Computed values

Within DFT (PBEsol), V<sub>2</sub>Ga<sub>3</sub> (C2/m, monoclinic) is found to have a bulk modulus of 138 GPa.
Cs<sub>2</sub>Al<sub>2</sub>P<sub>2</sub>S (C2/m, monoclinic) was studied in DFT (PBEsol), where its bulk modulus equals 31 GPa.
SrCa<sub>2</sub>O<sub>3</sub> (Immm, orthorhombic) was studied in SevenNet-0 (machine-learned potential), where its bulk modulus equals 80 GPa.
RuAlO<sub>4</sub> (P2<sub>1</sub>/c, monoclinic) was studied in DFT (r2SCAN) (remark: doubtful), where its bulk modulus equals 228 GPa.